Simulation summary

DFT-r2SCAN run on underdense amorphous InGaZnO4 of density 5.24 g/cm³, Ga atom (bonded to 4 O; 1.99 Å from the defect) at an O vacancy (charge +2; the missing O was bonded to 1 In and 2 Ga; nearest metals Ga at 1.9 Å, Ga at 2.0 Å, In at 2.6 Å, In at 3.0 Å and Zn at 3.5 Å) (remark: not checked against measurements; a learned potential made the glass; without the cell's charged background, about 0.2 eV higher per unit of positive charge; with the core hole its sign may differ) finished: initial-state gallium 1s core-electron binding energy minus its mean value in the film without defects = 0.77 eV, defect-induced initial-state shift in the Ga 1s binding energy of the same atom = 0.76 eV